{"compound": "S3SeTaW", "system": "nitrogen-on-sulfur substitution (site 1 of 3) in a sheet, 1 out of 18", "method": "r2SCAN+SOC", "remark": "doubtful: it includes the strain energy of another functional's geometry", "substitution energy E_sub [eV]": 1.62}
{"compound": "Au2Nb3", "space_group": "I4/mmm", "system": "chromium-on-gold substitution, 1 out of 10", "method": "r2SCAN+rVV10", "substitution energy E_sub [eV]": 1.18}
{"compound": "D03-ordered AlFe3", "system": "copper-on-iron substitution (next to 8 Fe), 1 out of 24", "method": "PBEsol", "substitution energy E_sub [eV]": 0.56}
{"compound": "Ga3La", "space_group": "P63/mmc", "system": "silicon-on-gallium substitution, 1 out of 18", "method": "r2SCAN", "substitution energy E_sub [eV]": 0.25}
{"compound": "CaClO2Y", "space_group": "C2/m", "system": "iodine-on-chlorine substitution, 1 out of 6", "method": "r2SCAN", "substitution energy E_sub [eV]": 1.22}
{"compound": "half-Heusler RhSbTh", "system": "selenium-on-antimony substitution, 1 out of 8", "method": "PBEsol", "substitution energy E_sub [eV]": 0.26}
{"compound": "Ba5InAl5", "space_group": "P-6m2", "system": "Sn substituting for Al (4-fold site), 1 in 15", "method": "r2SCAN", "substitution energy E_sub [eV]": -0.57}
{"compound": "Al4AsInSb4", "space_group": "R3m", "system": "magnesium-on-indium substitution, 1 out of 4", "method": "SOGGA11", "remark": "doubtful: it includes the strain energy of another functional's geometry", "substitution energy E_sub [eV]": -0.56}
{"compound": "Al6Cu", "space_group": "I4/mmm", "system": "cobalt-on-copper substitution, 1 out of 5", "method": "r2SCAN", "substitution energy E_sub [eV]": -0.70}
{"compound": "BaO3Ti", "space_group": "C2221", "system": "cesium-on-barium substitution (site 1 of 2), 1 out of 6", "method": "SOGGA", "remark": "doubtful: it includes the strain energy of another functional's geometry", "substitution energy E_sub [eV]": 5.35}
{"compound": "O8Ta2Zn3", "space_group": "C2/c", "system": "copper-on-zinc substitution (site 2 of 2), 1 out of 6", "method": "SevenNet-l3i5 (machine-learned potential)", "substitution energy E_sub [eV]": 2.31}
{"compound": "Ge2Ni2U", "space_group": "I4/mmm", "system": "lanthanum-on-uranium substitution, 1 out of 6", "method": "SevenNet-0 (machine-learned potential)", "substitution energy E_sub [eV]": -1.45}
{"compound": "1T-HfSe2", "space_group": "P-3m1", "system": "La substituting for Hf, 1 in 9", "method": "r2SCAN+D3(BJ)", "substitution energy E_sub [eV]": 0.38}
{"compound": "LaF3", "space_group": "P-3c1", "system": "Cl substituting for F (next to 6 F and 3 La), 1 in 54", "method": "SevenNet-0+D3(BJ) (machine-learned potential)", "substitution energy E_sub [eV]": 2.59}
{"compound": "AlNiS7Y3", "space_group": "P63", "system": "chlorine-on-sulfur substitution (site 3 of 3), 1 out of 14", "method": "r2SCAN", "substitution energy E_sub [eV]": -0.29}
{"compound": "HfZrSn2S8", "space_group": "C2/m", "system": "Br substituting for S (next to 1 Hf, 1 Sn and 1 Zr), 1 in 32", "method": "r2SCAN", "substitution energy E_sub [eV]": -0.69}
{"compound": "NTi3Zn", "space_group": "Cmcm", "system": "carbon-on-nitrogen substitution, 1 out of 6", "method": "LDA", "remark": "doubtful: it includes the strain energy of another functional's geometry", "substitution energy E_sub [eV]": 3.11}
{"compound": "GaNiZr", "space_group": "P-62m", "system": "yttrium-on-zirconium substitution, 1 out of 9", "method": "HSE06", "substitution energy E_sub [eV]": 0.10}
{"compound": "ordered In0.75Ga0.25As", "space_group": "Amm2", "system": "sulfur-on-arsenic substitution (site 4 of 5), 1 out of 16", "method": "r2SCAN", "substitution energy E_sub [eV]": 0.06}
{"compound": "NbP2Si2Ta", "space_group": "P4mm", "system": "arsenic-on-phosphorus substitution (next to 4 Nb, 4 P and 1 Ta), 1 out of 16", "method": "PET-MAD-S 1.6 (machine-learned potential)", "substitution energy E_sub [eV]": 0.36}
{"compound": "F6InSb", "space_group": "C2/m", "system": "lead-on-indium substitution, 1 out of 4", "method": "SevenNet-l3i5 (machine-learned potential)", "remark": "doubtful: it relaxed to a cell whose proportions differ from the given one's by over 8%", "substitution energy E_sub [eV]": 0.95}
{"compound": "HgSSe4Zn4", "space_group": "R3m", "system": "arsenic-on-selenium substitution (site 1 of 4), 1 out of 12", "method": "r2SCAN", "substitution energy E_sub [eV]": 2.00}
{"compound": "rhombohedral BiFeO3", "space_group": "R3c", "system": "lutetium-on-bismuth substitution, 1 out of 8", "method": "MS-PBEl", "remark": "doubtful: it includes the strain energy of another functional's geometry", "substitution energy E_sub [eV]": -5.70}
{"compound": "rock-salt KBr", "space_group": "Fm-3m", "system": "Na substituting for K, 1 in 16", "method": "PBEsol", "substitution energy E_sub [eV]": 0.49}
{"compound": "Chevrel-phase Mo3Se4", "system": "tellurium-on-selenium substitution (3-fold site), 1 out of 16", "method": "HSE06", "substitution energy E_sub [eV]": 0.50}
{"compound": "ScPd6Sb", "space_group": "P4/mmm", "system": "Ga substituting for Sb, 1 in 4", "method": "PBEsol", "substitution energy E_sub [eV]": -0.34}
{"compound": "post-perovskite GeMgO3", "system": "gold-on-germanium substitution, 1 out of 6", "method": "HSE06", "substitution energy E_sub [eV]": 6.96}
{"compound": "CdGaInO4", "space_group": "Cm", "system": "hydrogen-on-oxygen substitution (next to 2 Cd, 1 Ga and 1 In), 1 out of 16", "method": "r2SCAN+D3(BJ)-ATM", "substitution energy E_sub [eV]": 3.70}
{"compound": "C2SiTi3 MAX phase", "system": "beryllium-on-silicon substitution, 1 out of 8", "method": "PBEsol", "substitution energy E_sub [eV]": 1.60}
{"compound": "Cu2SiSe3", "space_group": "Imm2", "system": "Cl substituting for Se (next to 3 Cu and 1 Si), 1 in 15", "method": "r2SCAN", "substitution energy E_sub [eV]": 0.38}
{"compound": "Au6Bi2Ge", "space_group": "P-3", "system": "manganese-on-bismuth substitution, 1 out of 6", "method": "HSE06", "substitution energy E_sub [eV]": -0.55}
{"compound": "HgMgSeTe", "space_group": "R3m", "system": "copper-on-mercury substitution, 1 out of 7", "method": "SevenNet-l3i5 (machine-learned potential)", "substitution energy E_sub [eV]": 0.23}